First-principles data

At the ωB97M-V/SMD//B3LYP-D4 with no outer waters level, the aqueous [NiF₃(H₂O)₃] complex (octahedral, one unpaired electron) shows a minimum Ni–F Wiberg bond order of 0.40, a max Wiberg BO for Ni–F bonds of 0.42, a minimum nickel–water Wiberg bond index of 0.18 and a WBI_max(Ni–OH₂) of 0.26.